{"formula": "SrPd2P2", "sg": "#123", "xc": "PBEsol", "resistivity times mean free path, ρλ (along c) [10⁻¹⁶ Ω m²]": 16.23}